rev-vdW-DF2//r2SCAN+rVV10 predicts that the reaction 2 N(surface) + 3/2 O2(g) → 3 O(surface) + N2(g) on initially bare GaN(10-10), after replacing 2 N by 3 O at 1.0 places per nm² (0.99 nm² supercell) (remark: not checked against measurements) has a coverage-averaged reaction energy, 0 → this coverage of -8.50 eV.